First-principles data

crystal & symmetry & case & theory & ionization potential [eV] \\
\hline
(001) MgMnF₄ surface & C2/c & film 5.5 angstroms in thickness & vdW-DF2 & 5.84 \\
RhTeBr & P2₁/m & 2D form, 4 layers thick & HSE12s & 6.43 \\
(001) Ba₂SnTe₃ surface & C2/c & film 4.5 angstroms in thickness & DFT (PBEsol) & 3.88 \\
(110) K₂GeF₆ surface & Fm-3m & film 11.6 angstroms in thickness & DFT-LDA & 8.62 \\
ZrSSe & P2/m & 2D form, 1-layer & HSE06+D3 & 6.46 \\
InGaSSe & Pmn21 & (100) surface, 9.7 Å film & hybrid DFT (HSE06) & 6.12 \\
Hg₃ZnS₄ & - & (010) thin film, roughly 8 angstroms thick, using the ordered phase's crystallographic axes & DFT (r2SCAN) & 5.90 \\
Hf₂Ti₂SnS₁₀ & - & Te(S) center (next to 1 Sn and 2 Ti) in a sheet, 1 of 30 replaced & TM & 6.18 \\